We ran r2SCAN+rVV10 on monoclinic Sb2Se (C2/m, #12) and found that its elastic constant (C44) is 13.0 GPa, its elastic constant (C55) is 11.8 GPa, its elastic constant (C66) is 50.9 GPa, its elastic constant (C15) is 3.6 GPa, its elastic constant (C25) is 6.0 GPa and its elastic constant (C35) is -1.3 GPa.

When orthorhombic yttrium orthoferrite (Pnma, #62) is calculated with DFT-r2SCAN, the Neel temperature is 610 K, the mean field temperature is 829 K, the Curie Weiss temperature is -773 K, the magnon bandwidth is 95 meV and the fastest magnon speed is 33 km/s. Experimentally, it has a Néel temperature of 640 K.

When tetragonal Sc5Mg2Ir2Au (P4/mbm, #127) is calculated with DFT-r2SCAN, the interband ε2 (0.5 eV) is 58, the interband ε2 (0.75 eV) is 45, the interband ε2 (1 eV) is 38, the interband ε2 (1.25 eV) is 30, the interband ε2 (1.5 eV) is 28 and the interband ε2 (2 eV) is 16.

We ran r2SCAN+rVV10 on Sr2CuSbP (Cmc21) and found that its states at the Fermi level is 0.36 per eV per atom.

When orthorhombic MgPt2Al2 (Pmmn, #59) is calculated with DFT-r2SCAN, the width of hyperbolic range is 0.00 eV and the mean interband ε2 from 800 to 2500 nm is 40.

When monoclinic CsNaMn2Br6 (C2/c, #15) is calculated with r2SCAN+U+rVV10, the magnetic moment is 0.00 μB/atom.

We ran DFT-r2SCAN on monoclinic Y2AgGa3 (Cm, #8) and found that its electrons per atom (filled shells, Ga 4p) is 2.4 and its band centre from the Fermi level (filled shells, Ga 4p) is -2.75 eV.

When monoclinic Rb2YUS4 (P2/m, #10) is calculated with DFT-HSE06, the calculated least direct gap is 0.69 eV.

When orthorhombic La3Pd2In9 (Immm, #71) is calculated with DFT-r2SCAN (remark: metallic, and in good metals electrons carry most of the heat), the bulk over shear modulus is 1.97, the longitudinal sound speed is 3.72 km/s, the transverse sound speed is 2.05 km/s, the mean sound speed is 2.28 km/s, the Debye temperature is 233 K and the minimum lattice thermal conductivity is 0.51 W/(m K).

We ran DFT-r2SCAN on monoclinic Y3Mg2In4 (C2/m, #12) and found that its mean Bader basin volume (Y) is 19.3 Å³, its mean Bader basin volume (Mg) is 8.6 Å³ and its mean Bader basin volume (In) is 37.8 Å³.

When orthorhombic LiMnFeO4 (Imma, #74) is calculated with r2SCAN+U, the nearest neighbours (Mn–O) is 1.90 Å, the nearest neighbours (Li–O) is 1.91 Å and the nearest neighbours (Fe–O) is 2.00 Å.

When orthorhombic Mg3Ta2O8 (Cmce, #64) is calculated with DFT-r2SCAN, the mean Bader basin volume (Mg) is 4.6 Å³, the mean Bader basin volume (Ta) is 11.3 Å³ and the mean Bader basin volume (O) is 14.9 Å³.

We ran DFT-r2SCAN on orthorhombic Y2MgCu2 (Immm, #71) and found that its permittivity at 633 nm (ε1) is -10 and its permittivity at 633 nm (ε2) is 13.

We ran DFT-r2SCAN on tetragonal NdCoGe (P4/nmm, #129) and found that its electrons per atom (filled shells, Nd 5d) is 2.3, its band centre from the Fermi level (filled shells, Nd 5d) is -2.08 eV, its electrons per atom (filled shells, Co 3d) is 7.8, its band centre from the Fermi level (filled shells, Co 3d) is -2.09 eV, its electrons per atom (filled shells, Ge 4s) is 1.4 and its band centre from the Fermi level (filled shells, Ge 4s) is -8.88 eV.

When monoclinic BaV2TeO8 (C2/m, #12) is calculated with r2SCAN shifted to the HSE06 gap, the refractive index at long wavelengths is 2.17, the electronic permittivity is 4.70, the refractive index at 589 nm is 2.33, the birefringence at long wavelengths is 0.086, the birefringence at 589 nm is 0.165 and the onset of direct absorption at 1 per μm is 2.92 eV.

When monoclinic CaRuO4F (C2/m, #12) is calculated with DFT-r2SCAN, the electron mass (at 13° from a) is 3.2 m_e, the electron mass (at 13° from the normal to the ab plane) is 4.7 m_e and the electron mass (along b) is 5.0 m_e.